According to HISS, interstitial H near the interface of HfO2/SiO2 on Si0.5Ge0.5(001) strained to Si (3.0 Å into the amorphous SiO2 from interface 2, the first interface of SiO2 with HfO2, bonded to 1 O at charge +1, bonded to 1 Si at charge -1) (remark: one site in one model; shallow levels aren't counted) has a charge state with the lowest formation energy at every Fermi level in the Si0.5Ge0.5 gap of -1 e.